{"compound": "Be2ZnAs2", "space_group": "P3m1", "method": "GGA-PBEsol", "bulk modulus K [GPa]": 65}
{"compound": "Zr6CuP2", "space_group": "P-62m", "method": "GGA-PBEsol", "bulk modulus K [GPa]": 137}
{"compound": "Y2Se3", "space_group": "C2/c", "method": "r2SCAN+SOC", "theoretical band gap [eV]": 1.6}
{"compound": "CaO2", "space_group": "Immm", "system": "-1.5% biaxial strain in the (100) plane", "method": "PET-OMat-S (machine-learned potential)", "strain energy [meV atom⁻¹]": 2.899, "average in-plane stress (tensile positive) [GPa]": -2.417}